Simulation summary

Formula & Space group & Method & Result \\
\hline
barium zinc aluminum germanide (Ba2Zn4AlGe3) & P-4m2 & r2SCAN meta-GGA & mean Bader charge (Ba) 1.21 e; mean Bader charge (Zn) -0.10 e; mean Bader charge (Al) 0.43 e; mean Bader charge (Ge) -0.81 e \\
NaZn(SO4)F & C2/c & r2SCAN meta-GGA & shear modulus 30.4 GPa; Young's modulus 79.8 GPa; Poisson ratio 0.31; density 3.65 g/cm³; hydrostatic bulk modulus 68.8 GPa; universal anisotropy index 0.92 \\